DFT results

| Formula | System | Theory | Remark | BE relative to a free NH radical (positive = bound), charge state 0 initial and final [eV] |
|---|---|---|---|---|
| an O vacancy with added NH near the interface of amorphous SiO2 on amorphous InGaZnO4 | 1.3 Å into the amorphous InGaZnO4 from interface 1 | DFT-HSE06 | one site in one model; not checked against measurements | 4.94 |
| O vacancy decorated with NH near the interface of amorphous HfO<sub>2</sub> on amorphous In<sub>2</sub>O<sub>3</sub> | 6.5 Å into the a-In<sub>2</sub>O<sub>3</sub> from interface 1 | DFT-r2SCAN | one site in one model; not checked against measurements | 4.83 |